Ni4TiSiO8 (F-43m) by DFT (r2SCAN) (remark: doubtful) => electron effective mass 3.55 m_e
Ga3P2As (P3m1), +1.5% shear strain between [11-20] and [0001] by GLLB-SC (remark: doubtful) => electron effective mass 0.20 m_e
α-CsSnBr3 by PBEsol+D3(BJ) => average volume per atom 37.2 Å³/atom
LiGa (Fd-3m) by DFT (PBEsol) (remark: without LO-TO splitting) => maximum zone-center phonon frequency (no LO-TO splitting) 365 cm^-1
ordered NiGe0.5Si0.5 (P21/m), uniaxial strain ε = -1% along [010] by DFT (PBE) => a-axis length 5.310 angstrom, lattice constant b 3.371 angstrom, unit cell dimension c 5.795 angstrom, density 6.983 g/cm^3, mean nearest-neighbour distance 2.317 angstrom, distance from silicon to the closest atom in its first coordination shell 2.288 angstrom
2H-CuInO2 by MACE-MPA-0 (machine-learned potential) => elastic stiffness coefficient c44 16.29 GPa, Poisson's ratio from the Hill-averaged bulk and shear moduli 0.366, vL (polycrystal) 5.002 km s⁻¹, transverse wave speed cT in a polycrystalline solid 2.299 km s⁻¹, Debye temperature (elastic) 317.0 K
EuHfO2Cl2 (P4mm) by DFT (PBEsol) => largest on-site spin moment 6.514 μ_B
Zr4O7S (Pmm2) by DFT (PBEsol) (remark: doubtful) => electron effective mass 0.86 m_e
In3GaN4 (Pm), +1% uniaxial strain along [010] by DFT (r2SCAN) => maximum distance from Ga to its first-shell neighbors 2.043 angstrom, average Poisson strain -0.293 %
TiSnS4 (Imma) by DFT (PBE) => maximum distance from Ti to its first-shell neighbors 2.495 angstrom
B1 FeO, uniaxial [111] strain of +4.5%, laterally clamped by DFT (PBEsol) (remark: doubtful) => strain energy per atom 14.54 meV atom⁻¹
TaSbO (P21/c) by DFT (PBEsol) => near-Fermi-level density of states (DOS, window half-width ≈ 0.4 eV) 0.486 states/eV per atom